Simulation summary

Task: estimate the r²SCAN result for monoclinic Ni2Pd6Pt (No. 12).
Answer: average volume per atom 14.2 A^3/atom

Task: estimate the HSE06 result for monoclinic CsRb2NpCl8 (No. 10).
Answer: computed band gap 0.15 eV

Task: estimate the r²SCAN result for tetragonal Sc2MgZn2 (No. 127).
Answer: B0 71 GPa

Q: What does r²SCAN give for tetragonal Hf2IrB2 (No. 127)?
A: The average Bader volume of Hf is 11.7 Å3, the average Bader volume of Ir is 19.5 Å3 and the average Bader volume of B is 10.6 Å3.

Q: What does r²SCAN give for cubic WCr4Pt (No. 216)?
A: The density of states at the Fermi level is 1.12 per eV per atom.

Task: estimate the r²SCAN result for orthorhombic ScNbNi6 (No. 25).
Answer: modulus of elasticity in shear 75.5 GPa, Young's modulus of elasticity 200 GPa, Poisson's ratio σ 0.32, theoretical density 8.29 g cm⁻³, bulk modulus B 189 GPa and A^U 0.10

Q: What does r²SCAN give for SrNi3 (Pmmn)?
A: The average volume per atom is 18.2 A^3/atom.

Q: What does r²SCAN give for orthorhombic Y2PdGa (No. 38)?
A: The resistivity–mean free path product along the worst axis is 34.7 ×10⁻¹⁶ Ω m².